Within DFT (r2SCAN), nickel at the coincidence-lattice interface of copper (111) with the tantalum-terminated (0001) face of WC-type TaN (most favorable segregation site, 1 solute per 0.66 nm², supercell with 4:3 surface cells, rotation angle 30°, in-plane strains in TaN of -0.6% and -0.6%) (remark: an idealized interface, with no sites tried inside the TaN) is found to have a shortest Ni-Cu distance from the solute of 2.34 Å, a shortest Ni-Ta distance from the solute of 2.42 Å, a Bader charge of the Ni solute of -0.32 e, a Hirshfeld magnetic moment of the Ni solute of 0.00 μB and a Voronoi volume of the Ni solute of 12.5 Å³.